DFT results

ScAgSn (P-62m, no. 189) by DFT-PBEsol => theoretical band gap 0.0 eV
rock-salt ScBi(001) slab (Fm-3m, no. 225), d_slab = 14.9 Å by MS2 => mean density of states in a window of roughly ±0.2 eV centred on EF 0.173 states/eV per atom
In3Ga2P3As2 (R3m), (11-20) surface, 8.2 Å film by PBE+D3 => ionization energy 5.2 eV
Ca2Au2Pb (P4/mbm) by PET-OMat-S (machine-learned potential) (remark: doubtful: it relaxed to a cell whose proportions differ from the given one's by over 8%) => heat of formation -0.7 eV per atom
Ba2SrTi3O9 (P4mm) by vdW-DF-C09 => theoretical largest eigenvalue gap in the neighborhood of the Fermi level 1.778 eV, theoretical energy separation between the highest filled and lowest empty states 1.778 eV
LaSi2NbO8 (I-4m2) by DFT-PBE (remark: doubtful) => electron effective mass m* 5.14 m_0
InGaAlP3(010) slab (Cm, no. 8), d_slab = 6.0 Å by DFT-PBE => conduction band minimum below the vacuum level 4.8 eV
FeCoB2 (Amm2) by MACE-MPA-0 (machine-learned potential) => bulk modulus B 245 GPa